TiNbN2(1 1 0) surface (P4/mmm, No. 123); RPA, on RPBE's structures; adsorption energy of CO in the random phase approximation: -0.70 eV
LaIr3 (R-3m), (0001) surface; RPA, on RPBE's structures; adsorption energy of CO in the random phase approximation: -2.45 eV
LuRu3B2 (P6/mmm), (0001) surface, sites: 2; RPA, on RPBE's structures; adsorption energy of CO in the random phase approximation: -2.16 eV
Sc5Cu2(1 0 0) surface (C2/c, No. 15); RPA, on RPBE's structures; adsorption energy of CO in the random phase approximation: -2.58 eV
Ta2GaC MAX phase(0001) surface (P63/mmc, No. 194); RPA, on RPBE's structures; adsorption energy of CO in the random phase approximation: -2.10 eV
TiNiAs2 (Pnma), (001) surface; RPA, on RPBE's structures; adsorption energy of CO in the random phase approximation: -0.67 eV
Nb2SnB(0001) surface (P63/mmc, No. 194); RPA, on RPBE's structures; adsorption energy of CO in the random phase approximation: -2.30 eV
Sr2RhZn (R3m), (0001) surface; RPA, on RPBE's structures; adsorption energy of CO in the random phase approximation: -0.31 eV
CaCdO2(10-14) surface (R-3m, No. 166), sites: 2; the study of adsorption in the RPA (on RPBE's orbitals and r2SCAN+rVV10's structures); adsorption energy of CO in the random phase approximation: -0.14 eV; E_top − E_other for CO (RPA, most favorable other site): -0.38 eV
Zr2CSe MAX phase(0001) surface; RPA, on RPBE's structures; adsorption energy of CO in the random phase approximation: -2.31 eV
LaTi2Ir2(1 1 2) surface (I4/mmm, No. 139); RPA, on RPBE's structures; adsorption energy of CO in the random phase approximation: -1.98 eV
TiGeSb(0 0 1) surface (P4/nmm, No. 129); RPA, on RPBE's structures; adsorption energy of CO in the random phase approximation: -0.34 eV
YNiC2 (Amm2), (111) surface; RPA, on RPBE's structures; adsorption energy of CO in the random phase approximation: -1.38 eV
Ba3In2O6(0 0 1) surface (I4/mmm, No. 139), sites: 1; the study of adsorption in the RPA (on RPBE's orbitals and r2SCAN+rVV10's structures); adsorption energy of CO in the random phase approximation: 0.22 eV
NdIr2B2(1 1 1) surface (Fddd, No. 70); RPA, on RPBE's structures; adsorption energy of CO in the random phase approximation: -1.66 eV
B19 MoRh(0 0 1) surface (Pmma, No. 51); RPA, on RPBE's structures; adsorption energy of CO in the random phase approximation: -1.08 eV
CsCl-type ruthenium monoaluminide(1 1 0) surface; RPA, on RPBE's structures; adsorption energy of CO in the random phase approximation: -1.82 eV
NbRh(0 0 1) surface (Pmma, No. 51); RPA, on RPBE's structures; adsorption energy of CO in the random phase approximation: -1.00 eV
Sr2GaSi (Amm2), (001) surface; RPA, on RPBE's structures; adsorption energy of CO in the random phase approximation: -0.15 eV
LuMnRu (Imma), (101) surface, sites: 1; RPA, on RPBE's structures; adsorption energy of CO in the random phase approximation: -2.03 eV
SmIr2B2 (Fddd), (111) surface; RPA, on RPBE's structures; adsorption energy of CO in the random phase approximation: -1.68 eV
Sc2HfN3 (P-3m1), (11-22) surface; RPA, on RPBE's structures; adsorption energy of CO in the random phase approximation: -1.54 eV
Nd2Ni2Al(0 0 1) surface (Immm, No. 71); RPA, on RPBE's structures; adsorption energy of CO in the random phase approximation: -1.01 eV
Ti2ZnGa(0 0 1) surface (P4/mmm, No. 123); RPA, on RPBE's structures; adsorption energy of CO in the random phase approximation: -3.28 eV
Hf3Ni4Ge4(0 0 1) surface (Immm, No. 71); RPA, on RPBE's structures; adsorption energy of CO in the random phase approximation: -1.98 eV
NbPdB (Cmcm), (010) surface; RPA, on RPBE's structures; adsorption energy of CO in the random phase approximation: -0.82 eV
ZrRu3B (Pm-3m), (111) surface, sites: 2; RPA, on RPBE's structures; adsorption energy of CO in the random phase approximation: -2.10 eV
CaCo2B6(1 2 1) surface (Immm, No. 71); RPA, on RPBE's structures; adsorption energy of CO in the random phase approximation: -1.24 eV
Nb3GaSi(0 0 1) surface (Cmmm, No. 65), sites: 2; RPA, on RPBE's structures; adsorption energy of CO in the random phase approximation: -3.27 eV
ScIr7(1 1 1) surface (Fm-3m, No. 225); RPA, on RPBE's structures; adsorption energy of CO in the random phase approximation: -1.80 eV
CaNi2Si2(0 0 1) surface (I4/mmm, No. 139); RPA, on RPBE's structures; adsorption energy of CO in the random phase approximation: -1.07 eV